First-principles data

According to PBEsol, MgScRhPt (F-43m) has a cell volume per atom of 15.7 Å³ per atom. At the AM05 level, the point defect Al_P (site 1 of 5) in beryllium diphosphide (C2/c) (1 in every 16 substituted) (remark: doubtful: it includes the strain energy of another functional's geometry) shows a substitutional energy of 2.33 eV.